ordered Si₀.₅Ge₀.₂₅Sn₀.₂₅ in No. 25, point defect As(Sn) (next to 2 Ge and 2 Sn), sublattice concentration 1/8 / PBEsol / energy of substitution: 0.0 eV
ordered Mg₀.₄Cd₀.₆Se₀.₄Te₀.₆ in No. 44, (100) facet, d_slab = 6.7 Å / HISS (remark: doubtful: the cells may differ in a second way, such as a distortion that only some of them made, so their differences needn't come from the stated change) / valence band maximum below the vacuum level: 6.1 eV
BaRh₂SnAs in No. 107, point defect P(As), sublattice concentration 1/5 / HSE06 / energy of substitution: -0.5 eV
Rh2B, (001) film, about 8 Å thick, with Au for the outermost Rh / PBEsol / average DOS within approximately ±0.2 eV of the Fermi level: 0.526 states/eV per atom
Bi₃TeSe₃ in No. 11, (010) facet, d_slab = 8.1 Å / r2SCAN / electron affinity χ: 4.2 eV
langasite-type Ca₃Al₃Si₂TaO₁₄ / RS-DDH / calculated maximum bandgap in the neighbourhood of the Fermi energy: 7.841 eV / calculated E_gap (HOMO-LUMO): 7.841 eV
Hf₂VS₄Se₂ in No. 12 / HSEsol / net magnetization: 0.1 μB/atom
Zr₂Cr₃Si in No. 194, point defect Mn(Cr), sublattice concentration 1/18 / r2SCAN / energy of substitution: -0.3 eV
MnAu₁₄Ge in No. 38 / PBEsol+DMFT / max. long-lived d moment (PM state): 3.859 μB / highest instantaneous on-site magnetic moment of the d electrons: 3.950 μB
InGaAl3N5 in Cm, C substituting for N (next to 2 Al, 1 Ga and 1 In), 1 in 15 / LDA (remark: doubtful: it includes the strain energy of another functional's geometry) / energy of substitution: 4.8 eV
CaCo4Sn6, (001) film, about 9 Å thick (on the ordered crystal's own axes), with Ge for the outermost Sn / HSE06 / WF: 4.8 eV
SnSi₅C₃Ge₃ in No. 25, point defect B(C) (site 1 of 3), sublattice concentration 1/12 / r2SCAN / energy of substitution: -0.9 eV
VRh₃Ga₂ in No. 123, point defect Cd(Ga), sublattice concentration 1/8 / PBEsol / energy of substitution: 1.4 eV
Ti₃NbRu₄ in No. 123, (110) facet, d_slab = 4.3 Å / PET-MAD-S 1.6 (machine-learned potential) / γ_surf: 2.5 J m⁻²
ZnIn₂SeS₃ in No. 8 / PET-OMat-S (machine-learned potential) / K_0: 38 GPa
Fe₂Ir₉Rh in No. 123, neutral point defect V(Rh), 48-atom host supercell / r2SCAN+rVV10 (remark: doubtful) / net μ_spin per cell: 26.93 μB